Computed values

Al-terminated NiAl(100) with subsurface interstitial N, 1.5 N nm⁻², minimum-energy site for 2.15 Å ≤ depth ≤ 4.3 Å by r²SCAN+rVV10 on rescaled rev-vdW-DF2 geometries (remark: the same calculation in rev-vdW-DF2 missed its lab check on pure metals) => relative energy vs. surface N 3.01 eV
subsurface N interstitial in tetragonal MoSi$_{2}$(110), Mo/Si-terminated, adsorbate density 9.3 N nm⁻² (5/cell), lowest-energy subsurface position of the weakest-bound atom for depths down to 2.15 Å, remaining adsorbates on the surface by rev-vdW-DF2 (remark: this method missed its lab check on pure metals; the layer reconstructs the surface, and other reconstructions may be lower; a whole plane shifted sideways, so it may depend on the slab's size; reference state: metastable, as a structure with another adatom moved lies lower) => relative energy vs. surface N -0.80 eV
N at a subsurface interstitial site of Ru(10$\bar{1}$0), adsorbate density 4.3 N nm⁻² (3/cell), lowest-energy subsurface position of the weakest-bound atom for depths down to 2.15 Å, remaining adsorbates on the surface by rev-vdW-DF2 (remark: this method missed its lab check on pure metals) => relative energy vs. surface N 1.51 eV
Sc-terminated ScSi(010) with subsurface interstitial N, with c < a < b, 1.7 nitrogen atoms per square nanometre, lowest-energy site from 2.15 to 4.3 Å beneath the surface by r²SCAN+rVV10 on rescaled rev-vdW-DF2 geometries (remark: the same calculation in rev-vdW-DF2 missed its lab check on pure metals; run without spin, though it may be magnetic; reference state: run without spin, though it may be magnetic) => relative energy vs. surface N -0.22 eV